Calculated properties

the silver manganese plutonium oxide AgMnPuO6 (space group P-31c) was studied in r²SCAN, where its electron density of states mass equals 16 m_e, its effective density of conduction states at 300 K equals 1.6e+21 per cm³, its distance to the next conduction band of its spin equals 0.00 eV, its distance to the conduction bottom of the other spin equals 0.30 eV, its hole mass equals 1.5 m_e and its hole density of states mass equals 1.6 m_e.
BaAsS2 (space group C2) was studied in r2SCAN+rVV10, where its electron density of states mass equals 0.81 m_e, its effective density of conduction states at 300 K equals 1.8e+19 per cm³, its distance to the next conduction band equals 1.04 eV, its hole mass equals 1.1 m_e, its hole density of states mass equals 1.7 m_e and its effective density of valence states at 300 K equals 5.7e+19 per cm³.
the barium chromium tantalum oxide Ba3CrTa2O9 (space group C2/m) was studied in r2SCAN+U, where its electron density of states mass equals 1.8 m_e, its effective density of conduction states at 300 K equals 6e+19 per cm³, its distance to the next conduction band of its spin equals 0.06 eV, its hole mass equals 32 m_e, its hole density of states mass equals 16 m_e and its effective density of valence states at 300 K equals 1.5e+21 per cm³.
lanthanum orthoniobate (space group I41/a) was studied in r²SCAN, where its electron density of states mass equals 10 m_e, its effective density of conduction states at 300 K equals 8.1e+20 per cm³, its distance to the next conduction band equals 0.00 eV, its hole mass equals 3.3 m_e, its hole density of states mass equals 11 m_e and its effective density of valence states at 300 K equals 9.6e+20 per cm³.
Within r²SCAN, the lithium magnesium oxide Li10Mg4O9 (space group P42/nmc) is found to have an electron density of states mass of 0.58 m_e, an effective density of conduction states at 300 K of 1.1e+19 per cm³, a distance to the next conduction band of 0.83 eV, a hole mass of 7.0 m_e, a hole density of states mass of 14 m_e and an effective density of valence states at 300 K of 1.3e+21 per cm³.
Within r²SCAN, the copper cadmium fluoride CuCdF4 (space group I4/mcm) is found to have an electron density of states mass of 33 m_e, an effective density of conduction states at 300 K of 4.8e+21 per cm³, a distance to the next conduction band of its spin of 0.00 eV, a hole mass of 37 m_e, a hole density of states mass of 18 m_e and an effective density of valence states at 300 K of 1.9e+21 per cm³.
Al2Fr2Sb2O7 (space group P-3m1) was studied in r²SCAN, where its electron density of states mass equals 1.3 m_e, its effective density of conduction states at 300 K equals 3.9e+19 per cm³, its distance to the next conduction band equals 1.13 eV, its hole mass equals 10 m_e, its hole density of states mass equals 21 m_e and its effective density of valence states at 300 K equals 2.4e+21 per cm³.
the rubidium cadmium scandium selenide RbCdScSe3 (space group P21/m) was studied in r2SCAN+rVV10, where its electron density of states mass equals 2.2 m_e, its effective density of conduction states at 300 K equals 8.1e+19 per cm³, its distance to the next conduction band equals 0.19 eV, its hole mass equals 1.0 m_e, its hole density of states mass equals 1.8 m_e and its effective density of valence states at 300 K equals 6.1e+19 per cm³.
Within r2SCAN+rVV10, C16H14N4O2S (space group P-1) is found to have an electron density of states mass of 6.6 m_e, an effective density of conduction states at 300 K of 4.3e+20 per cm³, a distance to the next conduction band of 0.00 eV, a hole mass of 11 m_e, a hole density of states mass of 7.0 m_e and an effective density of valence states at 300 K of 4.6e+20 per cm³.
Within r²SCAN, NaTeF5 (space group Pnma) is found to have an electron density of states mass of 1.1 m_e, an effective density of conduction states at 300 K of 2.9e+19 per cm³, a distance to the next conduction band of 0.20 eV, a hole mass of 6.6 m_e, a hole density of states mass of 6.7 m_e and an effective density of valence states at 300 K of 4.4e+20 per cm³.
AcBS3 (space group Pna21) was studied in r²SCAN, where its electron density of states mass equals 6.4 m_e, its effective density of conduction states at 300 K equals 4.1e+20 per cm³, its distance to the next conduction band equals 0.00 eV, its hole mass equals 3.8 m_e, its hole density of states mass equals 8.0 m_e and its effective density of valence states at 300 K equals 5.6e+20 per cm³.
Within r2SCAN+U, the lithium indium chromium chloride LiIn2CrCl6 (space group Fm-3m) is found to have an electron density of states mass of 2.3 m_e, an effective density of conduction states at 300 K of 8.6e+19 per cm³, a distance to the next conduction band of its spin of 0.19 eV, a hole mass of 1.2 m_e, a hole density of states mass of 3.6 m_e and an effective density of valence states at 300 K of 1.7e+20 per cm³.
BaSr2Si3O9 (space group P-1) was studied in r²SCAN, where its electron density of states mass equals 0.45 m_e, its effective density of conduction states at 300 K equals 7.6e+18 per cm³, its distance to the next conduction band equals 1.04 eV, its hole mass equals 3.4 m_e, its hole density of states mass equals 7.6 m_e and its effective density of valence states at 300 K equals 5.2e+20 per cm³.
Mg5Te4S (space group I-4m2) was studied in r2SCAN+rVV10, where its electron density of states mass equals 0.29 m_e, its effective density of conduction states at 300 K equals 3.9e+18 per cm³, its distance to the next conduction band equals 0.60 eV, its hole mass equals 1.0 m_e, its hole density of states mass equals 3.1 m_e and its effective density of valence states at 300 K equals 1.4e+20 per cm³.
MoTeO6 (space group R-3) was studied in r²SCAN, where its electron density of states mass equals 1.6 m_e, its effective density of conduction states at 300 K equals 5.1e+19 per cm³, its distance to the next conduction band equals 0.76 eV, its hole mass equals 3.4 m_e, its hole density of states mass equals 8.2 m_e and its effective density of valence states at 300 K equals 5.8e+20 per cm³.
the radium lanthanum zinc sulfide RaLa2ZnS5 (space group I4/mcm) was studied in r2SCAN+rVV10, where its electron density of states mass equals 0.59 m_e, its effective density of conduction states at 300 K equals 1.1e+19 per cm³, its distance to the next conduction band equals 0.87 eV, its hole mass equals 0.84 m_e, its hole density of states mass equals 1.6 m_e and its effective density of valence states at 300 K equals 5.1e+19 per cm³.
the sodium cerium manganese chloride Na2CeMnCl8 (space group P2/m) was studied in r2SCAN+U+rVV10, where its electron density of states mass equals 26 m_e, its effective density of conduction states at 300 K equals 3.3e+21 per cm³, its distance to the next conduction band of its spin equals 0.08 eV, its distance to the conduction bottom of the other spin equals 0.05 eV, its hole mass equals 3.0 m_e and its hole density of states mass equals 3.8 m_e.
Within r²SCAN, CsYCr2O8 (space group P-3m1) is found to have an electron density of states mass of 3.1 m_e, an effective density of conduction states at 300 K of 1.4e+20 per cm³, a distance to the next conduction band of 0.00 eV, a hole mass of 3.7 m_e, a hole density of states mass of 5.5 m_e and an effective density of valence states at 300 K of 3.3e+20 per cm³.
RhNa2TeO6 (space group R3) was studied in r²SCAN, where its electron density of states mass equals 22 m_e, its effective density of conduction states at 300 K equals 2.5e+21 per cm³, its distance to the next conduction band of its spin equals 0.01 eV, its hole mass equals 40 m_e, its hole density of states mass equals 18 m_e and its effective density of valence states at 300 K equals 1.9e+21 per cm³.
Within r²SCAN, the barium silver copper fluoride BaAgCuF6 (space group P312) is found to have an electron density of states mass of 3.9 m_e, an effective density of conduction states at 300 K of 1.9e+20 per cm³, a distance to the next conduction band of its spin of 0.13 eV, a distance to the conduction bottom of the other spin of 3.34 eV, a hole mass of 28 m_e and a hole density of states mass of 19 m_e.
Within r²SCAN, the rubidium sodium osmium fluoride RbNaOsF6 (space group P312) is found to have an electron density of states mass of 25 m_e, an effective density of conduction states at 300 K of 3.1e+21 per cm³, a distance to the next conduction band of its spin of 0.00 eV, a distance to the conduction bottom of the other spin of 2.19 eV, a hole density of states mass of 18 m_e and an effective density of valence states at 300 K of 1.9e+21 per cm³.
Within r²SCAN, calcium thiosilicate (space group P21) is found to have an electron density of states mass of 0.85 m_e, an effective density of conduction states at 300 K of 2e+19 per cm³, a distance to the next conduction band of 0.45 eV, a hole mass of 1.8 m_e, a hole density of states mass of 3.1 m_e and an effective density of valence states at 300 K of 1.3e+20 per cm³.
Within r2SCAN+rVV10, the rubidium tin chloride RbSn2Cl5 (space group I4/mcm) is found to have an electron density of states mass of 1.4 m_e, an effective density of conduction states at 300 K of 4e+19 per cm³, a distance to the next conduction band of 0.28 eV, a hole mass of 1.9 m_e, a hole density of states mass of 4.7 m_e and an effective density of valence states at 300 K of 2.5e+20 per cm³.
Within r²SCAN, AlZnON (space group Pmc21) is found to have an electron density of states mass of 0.29 m_e, an effective density of conduction states at 300 K of 4e+18 per cm³, a distance to the next conduction band of 3.07 eV, a hole mass of 1.0 m_e, a hole density of states mass of 3.0 m_e and an effective density of valence states at 300 K of 1.3e+20 per cm³.